Simulation summary

With MACE-MPA-0 (machine-learned potential), we obtain for monoclinic ZrNb5 (P2/m) a bulk modulus B0 of 145 GPa.